Q: What does r2SCAN give for HfTiCo2Ir2Ga2 (space group P-4m2)?
A: The average Hf Bader charge is 1.67 e, the average Ti Bader charge is 1.50 e, the average Co Bader charge is -0.20 e, the average Ir Bader charge is -1.74 e and the average Ga Bader charge is 0.36 e.

Task: estimate the r2SCAN result for VFe$_3$ (space group Fm-3m).
Answer: Bader volume averaged over V sites 10.2 Å3 and Bader volume averaged over Fe sites 12.7 Å3